Simulation summary

r2SCAN run on aluminium monoxycarbide in P-6m2, point defect V_O^{0}, 32-atom cell, from the pure elements (remark: doubtful) finished: formation energy = 5.91 eV
PET-OMat-S (machine-learned potential) run on caesium nickel chloride in P6_3/mmc, point defect Cs_i^{0}, 30-atom cell, from the pure elements finished: formation energy = -0.19 eV
r²SCAN+D3(BJ) run on Au-Ag-In compound AuAg9In2 in P4/mmm, point defect In_Ag^{0} (site 2 of 4), 24-atom cell, from the pure elements (remark: doubtful: it includes the strain energy of another functional's geometry) finished: formation energy = 0.15 eV
SevenNet-l3i5 (machine-learned potential) run on In4Ga3AlN8 (indium gallium aluminum nitride) in P-4, point defect Al_In^{0} (site 1 of 3), 32-atom cell, from the pure elements finished: formation energy = -2.69 eV
RPBE run on Cd2SSe3Sn2 in R3m, point defect V_Cd^{0} (next to 3 S and 3 Se), 32-atom cell, from the pure elements (remark: doubtful: it includes the strain energy of another functional's geometry) finished: formation energy = -0.01 eV
PBEsol run on Ru-Rh-Al compound RuRhAl2 in P4/mmm, point defect Rh_Ru^{0}, 32-atom cell, from the pure elements finished: formation energy = -1.08 eV
PBEsol run on ordered Ge1.5Si1.5N4 in R3, point defect Ge_Si^{0}, 28-atom cell, from the pure elements finished: formation energy = 2.32 eV
r2SCAN run on InAl2P2As in P3m1, neutral As-on-Al antisite (next to 3 As and 1 P), 54-atom cell, from the pure elements (remark: doubtful) finished: formation energy = 2.77 eV
PET-OMAD-S (machine-learned potential) run on TaNbC2 in R-3m, neutral Nb-on-Ta antisite, 28-atom cell, from the pure elements finished: formation energy = 0.13 eV
PBEsol run on ordered AlP0.75As0.25 in Cm, point defect V_As^{0}, 32-atom cell, from the pure elements finished: formation energy = 3.77 eV
PBE run on alpha-germanium(II) telluride, point defect V_Te^{0}, under +1% of biaxial strain in the (0001) plane, 32-atom cell, Te-rich (remark: doubtful: it includes the strain energy of another functional's geometry) finished: formation energy = 1.88 eV
PBE+D3(BJ) run on As5Ga4In2Sb in P3m1, point defect V_As^{0} (site 1 of 5), 36-atom cell, from the pure elements (remark: doubtful: it includes the strain energy of another functional's geometry) finished: formation energy = 2.99 eV